Simulation summary

At the HSE06 level, oxygen vacancy near the GeO₂/Ge(001) interface (4.8 Å into the amorphous GeO2 from interface 1, at a site bonded to 2 Ge) (remark: one site in one model) shows a total spin magnetization in charge state 0 of 0.00 μB and a closest Ge–Ge distance across the vacancy at charge 0 of 2.52 Å.